First-principles data

According to r2SCAN, melt-quenched amorphous SiCNH (atomic ratio Si:C:N:H = 47:24:9:20, density 2.369 g/cm³) (remark: a learned potential made the glass) has a static dielectric constant of 11.249.
At the r2SCAN level, melt-quenched amorphous hafnium lanthanum yttrium oxynitride (Hf0.67La0.18Y0.15O1.245N0.393) (remark: a learned potential made the glass) shows a static dielectric constant of 21.636.
According to r2SCAN, amorphous B53Ca20Si18Al9 oxide (remark: a learned potential made the glass) has a static dielectric constant of 6.063.
According to r2SCAN, amorphous Al52Si48 oxynitride with 24% N (remark: a learned potential made the glass) has a static dielectric constant of 7.730.
At the r2SCAN level, melt-quenched amorphous Al0.9Si0.1Ox (remark: a learned potential made the glass) shows a static dielectric constant of 8.163.
At the r2SCAN level, melt-quenched amorphous Sn0.43Zn0.34Ga0.23O1.55 (remark: a learned potential made the glass) shows a static dielectric constant of 12.917.
At the r2SCAN level, amorphous Si70B18K12 oxide (remark: a learned potential made the glass) shows a static dielectric constant of 4.629.
According to r2SCAN, melt-quenched amorphous Te0.44As0.29Ge0.27 (remark: a learned potential made the glass) has a static dielectric constant of 22.204.
According to r2SCAN, amorphous Ge47Te53 oxide (remark: a learned potential made the glass) has a static dielectric constant of 13.609.
At the r2SCAN level, amorphous Hf85Ti15 oxide (remark: a learned potential made the glass) shows a static dielectric constant of 20.201.
At the r2SCAN level, melt-quenched amorphous Ta0.67La0.33O2.17 (remark: a learned potential made the glass) shows a static dielectric constant of 17.777.
At the r2SCAN level, melt-quenched amorphous Si0.62Al0.15B0.14Ti0.09O1.86 (remark: a learned potential made the glass) shows a static dielectric constant of 4.594.